First-principles data

Task: estimate the RPBE//r2SCAN+rVV10 result for the reaction Si-H* + SiMe3(NMe2) → Si-SiMe3* + HNMe2 (ligand exchange on a hydrogen-ended surface) on Si(100)-(2×1) with H-Si-Si-H surface dimers (periodic surface cell, 1.18 nm²) (remark: not checked against measurements).
Answer: ΔE$_{ads}$ before reaction (negative if bound) 0.32 eV, overall reaction energy, from separated reactants to separated products 0.37 eV, reaction energy to the adsorbed product state, referenced to the separated reactants, before desorption 0.48 eV and desorption energy of the gas-phase product -0.10 eV

Q: What does r2SCAN+rVV10//rev-vdW-DF2 give for the loss of one H atom from adsorbed HN(CH$_3$)$_2$ to the Mo(110) surface, leaving CH$_3$NHCH$_2$* and H* (remark: the same calculation in rev-vdW-DF2 missed its lab check)?
A: The intrinsic activation energy of the surface step, from the adsorbed reactant is 0.64 eV and the E$_{TS}$ relative to the gas-phase reactant is -0.80 eV.